Calculated properties

the reaction CHNH2* → CHNH* + H* on Al-terminated NiAl(100) was studied in harmonic transition-state theory on RPBE//rev-vdW-DF2, where its log10 of the forward rate constant in s⁻¹ at 200 °C equals 5.3, its log10 of the forward rate constant in s⁻¹ at 300 °C equals 6.7, its log10 of the forward rate constant in s⁻¹ at 400 °C equals 7.7 and its log10 of the site-normalized backward rate constant in s⁻¹ at unit coverages, 300 °C equals -2.1.
A Si atom (in SiH3; bonded to 3 H, and to O of the surface) of reacted Si2H6 (split into SiH3 (on Si) and H4OSi (with OH from the slab, with no bond to the surface)) on Si0.5Ge0.5(100), with OH on each dimer's Si and H on its Ge, on alternate sides of the row (coverage 0.82 per nm²) was studied in r²SCAN+rVV10 (remark: one random arrangement of the alloy; other products may be lower), where its d(Si–H) equals 1.48 angstrom, its d(Si–O_surf) equals 1.66 angstrom and its vertical position with respect to the top non-H surface atom prior to adsorption equals 3.0 angstrom.
Within HSE06, polar orthorhombic Hf0.25Zr0.75O2 (space group 29) with cation-site Ca at 6.25% and compensating O vacancies on 3.12% of the O sublattice (fully relaxed, single Zr23Hf7Ca2O62 SQS) (remark: not checked against measurements) is found to have a bulk modulus K (VRH) of 200 GPa and an isotropic aggregate shear modulus, (GV + GR)/2 of 96 GPa.
An O atom (bonded to 4 In; 2.75 Å from the defect) at interstitial H (charge -1; as a hydroxyl; nearest metals In at 2.4 Å, Zn at 2.5 Å, In at 2.7 Å, In at 2.9 Å and In at 2.9 Å) in amorphous In-Zn oxide (In:Zn = 5:1) was studied in HSE06 on r²SCAN geometries (remark: such values missed their lab check; a learned potential made the glass; it may ionize in a larger cell; metals trap two of the electrons, and in HSE06 such forms are almost never as stable as charge +1), where its oxygen-17 quadrupolar coupling C_Q equals -1.67 MHz.
Within RPBE ΔSCF on r²SCAN+rVV10 geometries, a Ge atom (in GeH3; bonded to 3 H, and to 4 Cu of the surface) of reacted GeH4 (split into GeH3 (on Cu) and H (on Cu)) on adsorbate-free Cu(100) (coverage = 0.99/nm2) (remark: its lab check passed, but had no case like this; a 3p hole stands in for the 3d one; other products may be lower) is found to have a BE(Ge 3d5/2) relative to the Fermi edge with single-line experimental calibration of 29.69 eV.
Within r2SCAN, an unsupported 0.46-nm-thick nanosheet with (111) faces, made of AlMo3 (Pm-3n) (7 atomic layers, Al-terminated on both sides, T = 300 K, transport along [10-1], projected onto atomic spheres) is found to have a relative contribution of atomic layer 5 from the top (aluminum) to the ballistic conductance of 0.9 %.
Within r2SCAN, Al3Sc (Pm-3m) (L12 structure, in biaxial tension in (110), equal strains in the plane, free along its normal) (remark: past the first instability in r2SCAN) is found to have a minimum phonon frequency over q-points commensurate with a small supercell at a biaxial strain of 14% (excluding acoustic modes at Γ, imaginary given as negative) of -1.90 THz.
Within PBEsol, a random distribution of Sb on the W sublattice of tungsten (Im-3m) (N_defects/N_sites = 3.0/100) is found to have a d_min(Sb–Sb) of 2.96 angstrom, a minimum Sb–W nearest-neighbor distance of 2.71 angstrom and a d_min(W–W) of 2.62 angstrom.
an adsorbed magnesium cluster of 2 atoms on the clean W-terminated WC(0001) surface (most stable structure that is 3D or stands on the surface) was studied in r²SCAN+rVV10 (remark: the heaped form may be barely stable, or a saddle), where its shortest intracluster Mg–Mg distance equals 3.02 angstrom, its minimum distance to surface W atoms equals 2.91 angstrom, its cluster net charge from Bader analysis equals 1.10 e, its net spin magnetization of the cluster by Hirshfeld partitioning equals 0.4 Bohr magnetons and its E_adh (vs. isolated cluster at its as-adsorbed geometry, positive if bound) equals 2.56 eV.
Within LC-ωPBE-D3(BJ)/SMD//B3LYP-D4, Si–Si cleavage through H3PO4-assisted water attack on SiHF2-SiH3 (a molecular model of silicon) in aqueous solution (microsolvated by 3 extra waters, 1 mol/L etchant, associative route) (remark: this method missed its lab check) is found to have a ΔGRC relative to isolated reactants (T = 25 °C) of 15.3 kJ/mol, a first transition-state free energy with respect to infinitely separated reactants (silicon–oxygen bond formation and hydrogen transfer, 25 °C) of 44.7 kJ/mol, a free energy of the adduct intermediate relative to the isolated reactants at 25 °C of 27.8 kJ/mol, a free-energy change at 25 °C on going from the separated reactants to the second transition state (in which Si–Si breaks and H is transferred) of 110.9 kJ/mol and a product-complex free energy at 25 °C, referenced to the free reactants of -91.2 kJ/mol.
The band of the up-and-down vibration of H bonded to three Mo (mixed with the in-plane vibration of H bonded to three Mo; one mode per cell) at the reacting site after the step H2O → OH* + H* (H2O dissociates at a bond to H) on adsorbate-free Mo(110) (supercell cross-section 1.1 nm²) was studied in PBEsol (remark: such values missed their lab check in r2SCAN+rVV10; the product may have lower forms), where its harmonic wavenumber equals 1250 cm⁻¹.
Ir migration by the vacancy mechanism in TaSi2 (P6222) (on Ta's site, paired with a vacancy of Ta) was studied in r2SCAN (remark: this method missed its lab check; an upper bound; a lower path may be missing), where its extrinsic diffusion activation energy (fixed vacancy concentration) equals 5.57 eV.